| Compound | Case | Method | Result |
|---|---|---|---|
| Ti-doped antipolar orthorhombic Pbca HfO2 with 6.25% of the cation sites occupied by Ti | clamped to the polar phase's (001) plane at -1% biaxial strain, in its own lowest orientation, one quasi-random Hf30Ti2O64 cell | r2SCAN+rVV10 | mean atomic charge of Ti from Bader analysis 2.36 e; mean atomic charge of Hf from Bader analysis 2.73 e; mean atomic charge of O from Bader analysis -1.35 e |
| monoclinic (P21/c) Hf0.5Zr0.5O2 with Ti on 6.25% of the cation sites | clamped to the polar phase's (001) plane at +1% biaxial strain, in its own lowest orientation, one quasi-random Hf15Zr15Ti2O64 cell | r2SCAN+rVV10 | mean atomic charge of Ti from Bader analysis 2.35 e; mean atomic charge of Hf from Bader analysis 2.72 e; mean atomic charge of Zr from Bader analysis 2.68 e; mean atomic charge of O from Bader analysis -1.34 e |